Computed values

formula & symmetry & case & functional & result \\
\hline
In5PdSc & P4/mmm & O_i^{×}, supercell size: 28 atoms & vdW-DF3-opt1 & density of states within about 0.4 eV of the Fermi level 0.400 states/eV per atom \\
O8Pd3Sb & R-3m & O_i^{×}, supercell size: 24 atoms & HSE06 hybrid DFT & density of states within about 0.4 eV of the Fermi level 0.219 states/eV per atom \\
AgMg5Zn2 & I4/mcm & - & N12 & density of states within about 0.4 eV of the Fermi level 0.302 states/eV per atom \\
Ca2Cu4LaSi4 & C2/m & - & r2SCAN meta-GGA & density of states within about 0.4 eV of the Fermi level 0.414 states/eV per atom \\
AsLa8S3Te4 & R-3m & Te_S^{×}, supercell size: 32 atoms & HSE06 hybrid DFT & density of states within about 0.4 eV of the Fermi level 0.364 states/eV per atom \\
Mg4N8Nb3Zr & R-3m & W_Nb, 1 in every 6 substituted & r2SCAN meta-GGA & density of states within about 0.4 eV of the Fermi level 0.289 states/eV per atom \\
BiGeSe2Y4 & P2/m & C_i^{×}, supercell size: 32 atoms & GGA-PBEsol & density of states within about 0.4 eV of the Fermi level 0.305 states/eV per atom \\
Ir2PtZr & P4/mmm & - & r2SCAN meta-GGA & density of states within about 0.4 eV of the Fermi level 0.497 states/eV per atom \\
CoIr6Ni & C2/m & - & GGA-PBEsol & density of states within about 0.4 eV of the Fermi level 1.174 states/eV per atom; spin polarisation near the Fermi level -0.93 %; largest spin moment on one atom 1.042 μB \\
Ag7Al & P-1 & V_Ag^{×} (site 3 of 4), supercell size: 24 atoms & r2SCAN meta-GGA & density of states within about 0.4 eV of the Fermi level 0.272 states/eV per atom \\
Heusler AlCo2Ta & - & As_Co, 1 in every 16 substituted & r2SCAN meta-GGA & density of states within about 0.4 eV of the Fermi level 0.238 states/eV per atom; spin polarisation near the Fermi level 52.33 %; net spin moment of the cell 17.28 μB; largest spin moment on one atom 1.310 μB \\
GeIr2Mg4Si & P-6m2 & As_Ge, 1 in every 4 substituted & LDA+SOC & density of states within about 0.4 eV of the Fermi level 0.265 states/eV per atom \\
Ta2NbWSe8 & Pmm2 & P substituting for Se (next to 1 Ta and 2 W), 1 in 16 & HSE06 hybrid DFT & density of states within about 0.4 eV of the Fermi level 0.388 states/eV per atom \\
CuSb3Zr5 & P63/mcm & Sb_Cu^{×}, supercell size: 36 atoms & HISS & density of states within about 0.4 eV of the Fermi level 0.390 states/eV per atom \\
WTi2SiC4 & Pm & - & r2SCAN meta-GGA & density of states within about 0.4 eV of the Fermi level 0.319 states/eV per atom \\
RuV3 & Cmcm & - & r2SCAN meta-GGA & density of states within about 0.4 eV of the Fermi level 0.656 states/eV per atom \\